Calculated properties

Q: What does r²SCAN give for LaPdPt2Si2 in P-3m1?
A: The DOS at EF is 0.38 per eV per atom.

Task: estimate the r²SCAN result for cubic Laves phase LuAl2 in Fd-3m.
Answer: DOS at EF 0.56 per eV per atom

Task: estimate the r²SCAN result for Ca6InAl2 in Immm.
Answer: DOS at EF 0.61 per eV per atom

Q: What does r2SCAN+rVV10 give for La6As3TeS2 in C2/m?
A: The DOS at EF is 0.39 per eV per atom.

Q: What does r²SCAN give for TiTaZn2 in P4/mmm?
A: The DOS at EF is 0.43 per eV per atom.

Task: estimate the r²SCAN result for Ca3Cu2Sn3 in Cmcm.
Answer: DOS at EF 0.35 per eV per atom

Q: What does r²SCAN give for TiNbPt6 in P4/mmm?
A: The DOS at EF is 0.75 per eV per atom.

Q: What does r²SCAN give for Sc2Rh5SnSi2 in P4/mbm?
A: The DOS at EF is 0.40 per eV per atom.

Task: estimate the r2SCAN+U result for Na3Mn4F12 in Im-3.
Answer: DOS at EF 0.18 per eV per atom

Q: What does r²SCAN give for TiTa6Nb in Amm2?
A: The DOS at EF is 1.39 per eV per atom.

Task: estimate the r²SCAN result for SrCr5Se8 in Cm.
Answer: DOS at EF 0.29 per eV per atom

Q: What does r²SCAN give for YFe2GeSi in I4mm?
A: The DOS at EF is 0.27 per eV per atom.

Task: estimate the r²SCAN result for Ba2Pd2Cu in Immm.
Answer: DOS at EF 0.38 per eV per atom

Task: estimate the r²SCAN result for Cu2InSn in Amm2.
Answer: DOS at EF 0.30 per eV per atom

Task: estimate the r²SCAN result for MoPd2Cu in P4/mmm.
Answer: DOS at EF 0.52 per eV per atom

Q: What does r²SCAN give for Nb3V2W4 in P-3m1?
A: The DOS at EF is 0.83 per eV per atom.

Q: What does r²SCAN give for BaAg2 in I41/amd?
A: The DOS at EF is 0.47 per eV per atom.

Q: What does r²SCAN give for GdCo4B4 in P42/nmc?
A: The DOS at EF is 0.29 per eV per atom.

Q: What does r²SCAN give for AcTiAsO2 in Cmcm?
A: The DOS at EF is 0.011 per eV per atom.

Task: estimate the r²SCAN result for La5Cu6O4S7 in Imma.
Answer: DOS at EF 0.23 per eV per atom

Task: estimate the r²SCAN result for Rh5In2As in Pbam.
Answer: DOS at EF 0.74 per eV per atom

Q: What does r²SCAN give for Zr3Pd4Ge2Si2 in Immm?
A: The DOS at EF is 0.15 per eV per atom.

Task: estimate the r²SCAN result for ScCo2P2 in I4/mmm.
Answer: DOS at EF 0.33 per eV per atom

Task: estimate the r²SCAN result for Y2Pd2Al in Immm.
Answer: DOS at EF 0.57 per eV per atom